First-principles data

GW (G₀W₀@PBE) predicts that SnSiO4 [Cmmm] has a calculated band gap of 3.69 eV. GLLB-SC predicts that a sheet of GeSe (+2% biaxial strain in its plane) has a calculated band gap of 2.14 eV.